DFT results

With GLLB-SC, we obtain for GaInO$_3$ (No. 161) (-1.5% equibiaxial strain in (0001)) a calculated smallest direct gap of 3.856 eV. In the lab, unstrained GaInO3 (β-Ga2O3 type, C2/m) shows a band gap of 3.3 eV (approximate). Calculations on PbAs$_2$O$_6$ (No. 162) (5 GPa) with GLLB-SC yield a calculated smallest direct gap of 3.942 eV. Calculations on AlGa$_2$P$_3$ (No. 156) (+2% [0001] uniaxial strain, lateral dimensions fixed) with GW (G0W0@PBE) yield a calculated smallest direct gap of 2.596 eV. Calculations on Sn2SSe (Pmn21) (+0.5% uniaxial strain along [001]) with rev-vdW-DF2 yield a calculated smallest direct gap of 0.831 eV.